DFT results

When the reaction [C2H3O2]* + Mo(cht)(CO)3 → [C2H3O2]Mo(cht)(CO)2* + CO (Mo(cht)(CO)3 = tricarbonyl(cycloheptatriene)molybdenum) at a full inhibitor layer of acetic acid (bound by AcOH + OH* → C2H3O2* + H2O; 3.4 per nm²), less one molecule per cell, on amorphous SiO2 with 4.1 OH per nm² (1.45 nm² cell) is calculated with r2SCAN+rVV10 (remark: an unconfirmed saddle; one patch of a glass that a learned potential made; the slab has a lower form), the reacting Mo-O distance at the transition state is 2.35 Å and the reacting Mo-C distance at the transition state is 2.59 Å.